Calculated properties

Within HSE06-D3//r2SCAN+rVV10, SO2 on F-terminated monoclinic HfO2(-111), 18.3 F per nm² (intact molecule, surface coverage 0.76 nm^-2) (remark: not checked against measurements; the surface is metastable, as it has a lower form; a bond of the surface opens) is found to have a binding energy to the surface (negative if bound) of -0.70 eV.
N on O's site in wurtzite ZnO (P63mc) (charge +1, spin 1, about C1 symmetry, nucleus: O with 4 Zn at 1.95 to 1.99 Å, 3.17 Å from the atom with the most spin) was studied in HSE (remark: this charge is never the stable one), where its ¹⁷O A_iso equals -2.58 MHz, its ¹⁷O axial hyperfine parameter b with A∥ = a + 2b equals -3.36 MHz, its ¹⁷O NQCC equals -0.78 MHz, its EFG asymmetry parameter η equals 0.34, its ∫(ρ↑ − ρ↓) dV over the atom's Voronoi cell equals 0.035 electrons and its spin-up minus spin-down s occupation in the atom's PAW sphere equals 0.001 electrons.
Cu migration by the vacancy mechanism in Au (Fm-3m) (path: the lowest for long-range travel, on Au's site, paired with a vacancy of Au) was studied in GGA-PBEsol (remark: a rival form or path lies close; this method missed its lab check), where its activation energy for migration under hydrostatic strain, volume change -1.5% equals 0.667 eV, its activation energy for migration under hydrostatic strain, volume change +1.5% equals 0.572 eV, its lowest migration barrier over all orientations under -2% biaxial strain in the (111) plane equals 0.651 eV, its lowest migration barrier over all orientations under +2% biaxial strain in the (111) plane equals 0.586 eV, its activation energy for migration in the most favorable orientation, uniaxially stressed along [100] to -1% strain equals 0.604 eV and its activation energy for migration in the most favorable orientation, uniaxially stressed along [100] to +1% strain equals 0.580 eV.
Within r2SCAN-D4/SMD//B3LYP-D4 with no outer waters, the aqueous conversion of [Ta(C6H4O2)2(OH)(H2O)2] (pentagonal bipyramidal, singlet, ligand bound by 4 phenolic O) to [Ta(C6H4O2)2(OH)(H2O)] (octahedral, singlet, ligand bound by 4 phenolic O) (balanced by liquid water; ligand, in any protonation state: catecholate) (remark: not checked against measurements) is found to have a standard-state Gibbs free energy change (25 °C) of -3.2 kJ mol⁻¹.